DFT results

## 1T-zirconium(IV) sulfide [No. 164], at 300 K
r2SCAN+rVV10 results
frequency below which phonons contribute 50% of κL: 52 1/cm
frequency below which phonons contribute 90% of κL: 152 1/cm